dangling bond on a silicon atom with two Si and one O nearest neighbors, in the vicinity of the Al2O3/Si(001) interface, 0.6 Å into the Si from interface 2, the lower (001) face of Si against Al2O3, total charge 0, reaction: Si-H → H in one of that atom's back bonds by r²SCAN + harmonic transition-state theory (remark: one path at one site in one model; only H's modes are counted, with one too many at the saddle; no tunnelling; the same calculation in HSE06 missed its lab check) => kinetic isotope effect on the forward rate, hydrogen over deuterium (at 125 °C) 1.3, kinetic isotope effect on the forward rate, hydrogen over deuterium (at 400 °C) 1.1
iridium monosilicide (Pnma), vacancy-mediated migration of Cd, on Si's site, paired with a vacancy of Si, axes b < a < c by optB86b-vdW on r²SCAN geometries (remark: the same calculation in r2SCAN missed its lab check; an upper bound) => activation energy of diffusion at a fixed vacancy concentration 0.95 eV
an extra Fe atom in hydrogenated amorphous silicon nitride (SiN:H) with 20% H, mean over cells' lowest sites by DD-PBE0 on r²SCAN geometries (remark: not checked against measurements; the glass is a bond-switching model; the guest binds to a flaw of the glass in some cells) => transition level above valence band (+3/+2) 0.10 eV
Na2Si2O5 glass, one He atom, at one cell's bottleneck, in a ring of 3 Na, 2 Si and 5 O atoms, centred 1.96 Å from the nearest atom of the undisturbed glass, closest contact He to Na 2.12 Å by transition-state theory on r²SCAN+rVV10 (remark: not checked against measurements; a learned potential made the glass; uncertain by an order of magnitude or more; a real film may be far more permeable) => log10 of the permeability in mol/(m s Pa) (that cell's, dilute gas, 25 °C) -20.3, log10 of the permeability in mol/(m s Pa) (that cell's, dilute gas, 200 °C) -17.6, log10 of the permeability in mol/(m s Pa) (that cell's, dilute gas, 400 °C) -16.2
amorphous In-Ga-Zn oxide (In:Ga:Zn = 10:1:1), O atom (bonded to 3 In and 1 Zn at 2.03 to 2.23 Å), defect-free, quenched sample 5 by r²SCAN (remark: such values missed their lab check; a learned potential made the glass; the sign means little, as η is near 1) => quadrupole coupling C_Q of ¹⁷O 2.62 MHz, field-gradient asymmetry η 0.96
a free-standing (100) film of 2 cation layers cut from α-PbO2-type (Pbcn) SnO2, indexed on a 4.7 × 5.7 × 5.2 Å cell, bare by r²SCAN+rVV10 (remark: this method missed its lab check) => change from the bulk in the spacing between cation layers 1 and 2 (counted from the surface, mean of both faces) -4.1 %
zinc-blende AlAs (F-43m), vacancy of As next to interstitial H, charge 0, C2v symmetry, local vibrational mode: the 4th highest of 7, mostly of atoms other than the defect's H, in a phonon gap by r²SCAN (remark: the cell may be too small; may depend on the cell's size and k-points) => share of the mode's kinetic energy (on an Al 1.84 Å from the defect's H) 0.20, share of the mode's kinetic energy (on a nearby Al, the higher in share of 2 such) 0.20, share of the mode's kinetic energy (on a nearby Al, the lower in share of 2 such) 0.14, share of the mode's kinetic energy (on an Al 1.83 Å from the defect's H) 0.13, share of the mode's kinetic energy (on a nearby As, the higher in share of 2 such) 0.05, share of the mode's kinetic energy (on a nearby As, the lower in share of 2 such) 0.04
Ag interstitial in a-Zr2Al2O7, charge +2, Fermi level at mid-gap, mean over cells' lowest sites by PBEsol on r²SCAN geometries (remark: not checked against measurements; a learned potential made the glass) => solution energy (against bulk Ag) 3.16 eV, solution energy (against a free Ag atom) 0.08 eV